Computed values

(110) orthorhombic BeMgO4Zn2 surface (Pmn21, #31) by DFT-r2SCAN → surface energy per unit area 1.23 J/m²
(101) orthorhombic Ir3Li surface (Imm2, #44) by DFT-r2SCAN → surface energy per unit area 2.40 J/m²
(001) stannite-type CuInSe4Zn2 surface by r2SCAN+rVV10 → surface energy per unit area 0.68 J/m²
(100) orthorhombic Li4PtSr surface (Pmma, #51) by DFT-r2SCAN → surface energy per unit area 0.50 J/m²
cubic SrTiO3 (Pm-3m), (210) surface by DFT-r2SCAN → surface energy per unit area 1.26 J/m²
Al2Te3 (Cc), (111) surface by DFT-r2SCAN (remark: may be polar) → surface energy per unit area 0.40 J/m²
(211) cubic Rh6SiTb2 surface (Fm-3m, #225) by DFT-r2SCAN → surface energy per unit area 2.10 J/m²
(310) tetragonal SbSc5Te4 surface (I4/m, #87) by r2SCAN+rVV10 → surface energy per unit area 0.61 J/m²
(20-23) hexagonal HgInLu surface (P63mc, #186) by DFT-r2SCAN → surface energy per unit area 1.11 J/m²
(102) tetragonal AgGaMg2S4 surface (I-42m, #121) by r2SCAN+rVV10 → surface energy per unit area 0.72 J/m²
(100) cubic actinium nitride surface (Fm-3m, #225) by DFT-r2SCAN → surface energy per unit area 0.52 J/m²
(100) tetragonal ordered BeGe0.5Si0.5As2 surface (I-4, #82) by DFT-r2SCAN → surface energy per unit area 1.07 J/m²
(100) CaFe2O4-type CaCo2O4 surface, no spin by DFT-r2SCAN → surface energy per unit area 1.54 J/m²
(10-10) hexagonal GaHfRu surface (P-62m, #189) by DFT-PBEsol → surface energy per unit area 2.38 J/m²
(10-1) monoclinic CaGa3LaS7 surface (P21, #4) by r2SCAN+rVV10 → surface energy per unit area 0.68 J/m²
(011) orthorhombic sodium thallide surface (Cmcm, #63) by r2SCAN+rVV10 → surface energy per unit area 0.41 J/m²